{"formula": "(110) Hf1 Si4 Ti1 surface", "sg": "F222, orthorhombic", "case": "t_film = 6.3 Å", "xc": "LDA", "work function φ [eV]": 4.25}
{"formula": "Fe3Sn", "sg": "Pm-3m", "case": "(111) surface, 4.3 Å film", "xc": "TM", "work function φ [eV]": 4.52}
{"formula": "(001) Mo2 Ta5 surface", "sg": "C2/m, monoclinic", "case": "t_film = 21.5 Å", "xc": "optB88-vdW", "work function φ [eV]": 4.04}
{"formula": "W6Ag", "sg": "C2/m", "case": "(100) surface, 9.4 Å film", "xc": "PBEsol", "work function φ [eV]": 4.13}
{"formula": "(10-10) Al1 Au1 Ca1 surface", "sg": "P-62m, hexagonal", "case": "t_film = 12.3 Å", "xc": "SOGGA", "work function φ [eV]": 2.81}
{"formula": "(100) Cu1 Ge2 Hf1 surface", "sg": "P4/nmm, tetragonal", "case": "t_film = 5.6 Å", "xc": "r²SCAN+SOC", "work function φ [eV]": 4.42}
{"formula": "Sc2PtPd", "case": "(110) film, about 9 Å thick", "xc": "HISS+SOC", "work function φ [eV]": 3.71}
{"formula": "(001) Au6 Cu1 In2 surface", "sg": "P42/mnm, tetragonal", "case": "t_film = 4.0 Å", "xc": "r2SCAN", "remark": "doubtful", "work function φ [eV]": 4.05}
{"formula": "Mo1 V4", "case": "(0001) thin film, ≈9-Å-thick layer, film plane {111} in the underlying cubic frame, outermost V exchanged for Ti", "xc": "r2SCAN", "remark": "doubtful", "work function φ [eV]": 3.23}
{"formula": "SnCoGe", "sg": "F-43m", "case": "(110) surface, 18.7 Å film", "xc": "r2SCAN", "work function φ [eV]": 4.60}
{"formula": "(110) Al1 Co1 Mn1 Pt1 surface", "sg": "F-43m, cubic", "case": "t_film = 6.3 Å", "xc": "GAM", "work function φ [eV]": 4.49}
{"formula": "Cr1 Mn3 Te8", "sg": "R-3m, rhombohedral", "case": "nanosheet, 1L", "xc": "rVV10", "work function φ [eV]": 4.90}
{"formula": "(100) Mg1 Ni1 O3 surface", "sg": "Pnma, orthorhombic", "case": "t_film = 10.2 Å", "xc": "AM05", "work function φ [eV]": 5.98}
{"formula": "(110) Bi2 Pd1 surface", "sg": "Fm-3m, cubic", "case": "t_film = 9.5 Å", "xc": "PBEsol", "work function φ [eV]": 4.23}
{"formula": "(110) Au1 In1 Sb1 surface", "sg": "F-43m, cubic", "case": "t_film = 7.1 Å", "xc": "LDA", "remark": "doubtful", "work function φ [eV]": 4.72}
{"formula": "(11-20) Ni4 Sn2 Y1 Zn1 surface", "sg": "R-3m, rhombohedral", "case": "t_film = 10.5 Å", "xc": "r²SCAN+rVV10", "work function φ [eV]": 4.45}